Computed values

Crystal, Symmetry, System, Functional, Average nearest-neighbor distance [angstrom], Distance between the top and bottom atomic planes of the slab [angstrom], Shortest interatomic contact [angstrom]
SrCeO3 (strontium cerate), P3m1, "(11-20) face, 9.6 Å slab", PBE, 2.194, 8.258, 2.039